Calculated properties

PBE+D3(BJ) gives trigonal InGaNAs (P3m1, #156) a mean density of states in a window of roughly ±0.2 eV centred on EF of 0.109 states/eV per atom.
DFT-LDA gives hexagonal ZnGeN2 (P-6m2, #187) a mean density of states in a window of roughly ±0.2 eV centred on EF of 0.369 states/eV per atom.
rSCAN predicts that TlAuBi2 (P4/mmm) (remark: doubtful: the k-mesh, or the interpolation on it, may be too coarse) has a mean density of states in a window of roughly ±0.2 eV centred on EF of 0.528 states/eV per atom and a ⟨vF⟩ of 8.251 10⁵ m/s.
rSCAN gives hexagonal TaMo2N3 (P-6m2, #187) a mean density of states in a window of roughly ±0.2 eV centred on EF of 0.429 states/eV per atom.
r²SCAN gives tetragonal CdTiO2Se (P4/mmm, #123) (on the lattice of CdTiO2S) a mean density of states in a window of roughly ±0.2 eV centred on EF of 0.104 states/eV per atom.
r²SCAN gives orthorhombic ThAu (Cmcm, #63) a mean density of states in a window of roughly ±0.2 eV centred on EF of 1.038 states/eV per atom and a ⟨vF⟩ of 3.383 10⁵ m/s.
GGA-PBE gives GeSb2Se2Te2 (R-3m) (at 3 GPa) a mean density of states in a window of roughly ±0.2 eV centred on EF of 0.455 states/eV per atom.
r²SCAN predicts that trigonal FePtNi (P3m1, #156) (+2% biaxial strain in the (0001) plane) has a mean density of states in a window of roughly ±0.2 eV centred on EF of 0.828 states/eV per atom, a ⟨vF⟩ of 4.076 10⁵ m/s, a spin polarization near EF of -60.24 % and a maximum site-projected spin moment of 3.098 μB.